Calculated properties

We ran SCAN on ordered FeGe$_{0.25}$Si$_{0.75}$ [R3] ((0001) in-plane biaxial strain of +2%, no out-of-plane cell relaxation) and found that its computed direct band gap is 0.410 eV.